Computed values

amorphous multicomponent oxide with In, Ga and Zn cations in a mole ratio of 2:1:2, Zn atom (bonded to 5 O; 2.53 Å from the defect) at interstitial H (charge +1; as a hydroxyl; nearest metals Zn at 2.5 Å, Zn at 2.6 Å, In at 2.8 Å, In at 2.8 Å and In at 3.2 Å) by HSE06 on r2SCAN geometries (remark: such values missed their lab check; a learned potential made the glass; includes a lasting rearrangement of the glass) → QCC C_Q for Zn-67 -13.5 MHz
amorphous multicomponent oxide with In, Ga and Zn cations in a mole ratio of 2:3:1, Zn atom (bonded to 4 O; to 5 O without the defect; 2.57 Å from the defect) at an O vacancy with one H 3.0 Å away (charge -1; as H on metal; the missing O was bonded to 2 Ga and 1 Zn; the metals nearest to the vacant site are Zn at 1.8 Å, In at 2.0 Å, In at 2.5 Å, Ga at 3.3 Å and Ga at 3.5 Å) by LAK on r2SCAN geometries (remark: such values missed their lab check; a learned potential made the glass; metals trap two of the electrons, and in HSE06 such forms are almost never as stable as charge +1; includes a lasting rearrangement of the glass) → QCC C_Q for Zn-67 11.2 MHz